DFT results

C vacancy with added 4 H near the interface of nitrided SiO2 on the polar faces of 4H-SiC, interface 1 of nitrided SiO2 on Si-face 4H-SiC (0001), 3.8 Å into the 4H-SiC by HSE06 (remark: one site in one model; not checked against measurements) => binding energy (positive if bound) relative to 4 separate atoms of interstitial H 4.9 Å into the 4H-SiC (Fermi level at the VBM of 4H-SiC) 1.17 eV, binding energy (positive if bound) relative to 4 separate atoms of interstitial H 4.9 Å into the 4H-SiC (Fermi level at mid-gap of 4H-SiC) 9.11 eV, binding energy (positive if bound) relative to 4 separate atoms of interstitial H 4.9 Å into the 4H-SiC (Fermi level at the CBM of 4H-SiC) 3.46 eV